First-principles data

[r²SCAN+rVV10] C24H32FeN2O10 in P-1: total magnetic moment per atom = 0.1 μB per atom